Simulation summary

Cs3NdCl6 [Pbcm, #57] | r2SCAN+rVV10 | per-atom electron population of the occupied Cs(5p) states: 6.0 | occupied Cs 5p band center relative to the valence band maximum: -5.88 eV | per-atom electron population of the occupied Nd(5d) states: 1.6 | per-atom electron population of the occupied Cl(3p) states: 5.6 | occupied Cl 3p band center relative to the valence band maximum: -0.86 eV
Fe3Rh [P4/mmm, #123] | r²SCAN | per-atom electron population of the occupied Fe(3d) states: 6.6 | Fe 3d-band center vs. EF (occupied states): -2.88 eV | per-atom electron population of the occupied Rh(4d) states: 8.4 | Rh 4d-band center vs. EF (occupied states): -3.05 eV
ilmenite-type NaMnCl3 | r2SCAN+U | per-atom electron population of the occupied Mn(3d) states: 5.2 | occupied Mn 3d band center relative to the valence band maximum: -2.67 eV | per-atom electron population of the occupied Cl(3p) states: 5.7 | occupied Cl 3p band center relative to the valence band maximum: -2.19 eV
YPt3Si2 [C2/m] | r²SCAN | per-atom electron population of the occupied Y(4d) states: 2.1 | Y 4d-band center vs. EF (occupied states): -3.26 eV | per-atom electron population of the occupied Pt(5d) states: 9.0 | Pt 5d-band center vs. EF (occupied states): -4.29 eV | per-atom electron population of the occupied Si(3p) states: 2.9 | Si 3p-band center vs. EF (occupied states): -4.58 eV
perovskite NaNiF3 | r2SCAN+U | per-atom electron population of the occupied Ni(3d) states: 8.1 | occupied Ni 3d band center relative to the valence band maximum: -1.58 eV | per-atom electron population of the occupied F(2p) states: 5.8 | occupied F 2p band center relative to the valence band maximum: -2.85 eV
TlCr3O8 [C2/m, #12] | r2SCAN+U | per-atom electron population of the occupied Tl(6s) states: 1.9 | occupied Tl 6s band center relative to the valence band maximum: -2.34 eV | per-atom electron population of the occupied Tl(6p) states: 0.4 | occupied Tl 6p band center relative to the valence band maximum: -3.39 eV | per-atom electron population of the occupied Cr(3d) states: 3.9 | occupied Cr 3d band center relative to the valence band maximum: -3.84 eV
CuNiZrTe3 [C2/m] | r²SCAN | per-atom electron population of the occupied Cu(3d) states: 9.8 | Cu 3d-band center vs. EF (occupied states): -2.80 eV | per-atom electron population of the occupied Ni(3d) states: 8.9 | Ni 3d-band center vs. EF (occupied states): -1.76 eV | per-atom electron population of the occupied Zr(4d) states: 3.0 | Zr 4d-band center vs. EF (occupied states): -2.65 eV
Sc4HfCu5 [P4/mmm, #123] | r²SCAN | per-atom electron population of the occupied Sc(3d) states: 2.0 | Sc 3d-band center vs. EF (occupied states): -1.93 eV | per-atom electron population of the occupied Hf(5d) states: 3.3 | Hf 5d-band center vs. EF (occupied states): -2.35 eV | per-atom electron population of the occupied Cu(3d) states: 9.7 | Cu 3d-band center vs. EF (occupied states): -3.43 eV